DFT results

- gas-phase reaction GaH2(SiH3) → GaH(SiH3) + H: ωB97M-V//PBE0-D3(BJ) (remark: not checked against measurements) bond dissociation enthalpy at 298 K 327.2 kJ/mol, ΔGr at 298 K and 1 bar 294 kJ/mol, ΔGr at 500 K and 1 bar 271 kJ/mol, ΔGr at 700 K and 1 bar 248 kJ/mol